Calculated properties

With PET-OMAD-S (machine-learned potential), we obtain for a neutral tin vacancy in a sheet of ZrTiSnS6 (36-atom cell, from the pure elements) (remark: doubtful) an E_form of 2.5 eV.
Calculations on a neutral nitrogen vacancy (site 2 of 6) in Ga3Al4BN8 (space group Cm) (48-atom cell, from the pure elements) with DFT (PBEsol) yield an E_form of 4.1 eV.
Calculations on a neutral sulfur vacancy in La3N2S (space group P-3m1) (24-atom cell, from the pure elements) with DFT-LDA (remark: doubtful: it includes the strain energy of another functional's geometry) yield an E_form of 4.9 eV.
Calculations on a neutral oxygen vacancy (next to 2 Mg and 2 Ti) in MgTiO3 (magnesium titanium trioxide) (space group P-1) (30-atom cell, from the pure elements) with HSE06 hybrid DFT (remark: doubtful: it includes the strain energy of another functional's geometry) yield an E_form of 6.1 eV.